Computed values

At the r2SCAN, from the elastic constants level, BaAgAs [P63/mmc] shows a polycrystalline longitudinal sound velocity of 3.84 km/s, a S-wave velocity V$_{S}$ of the polycrystalline aggregate of 2.26 km/s and an elastic Debye temperature of 245 K. At the r2SCAN+rVV10 level, BaWC$_{2}$ [No. 139] shows a formation energy per atom of 0.12 eV per atom. At the DFT-HSE06 level, BaYO(BO3) [Amm2] shows a net spin moment of 0.00 μB per atom. According to DFT-r2SCAN, SrNbVO$_{6}$ [No. 14] has a cell volume per atom of 14.2 Å³/atom. At the DFT-r2SCAN level, BaZrSnO$_{5}$ [No. 62] shows a volumetric mass density of 6.44 g cm⁻³, a decomposition energy ΔE$_{d}$ (compound minus competing phases) of 67 meV/atom and a cohesive energy (E$_{coh}$) of 6.04 eV per atom. At the r2SCAN+rVV10 level, NbCo2CdP3 [P3m1] shows a formation energy per atom of -0.56 eV per atom. At the r2SCAN+U level, YMnO$_{2}$(BO$_{3}$) [No. 143] shows a cell volume per atom of 10.8 Å³/atom. According to r2SCAN+U, Mn$_{2}$Fe$_{3}$F$_{13}$ [No. 65] has a cell volume per atom of 13.4 Å³/atom.